Simulation summary

crystal	space group	system	functional	result
TaS2	R-3m	at 6 GPa	MGGAC	calculated band gap 0.0 eV
Al5SiS4	I4/m	-	HSEsol	density of states within about 0.2 eV of the Fermi level 0.210 states/eV per atom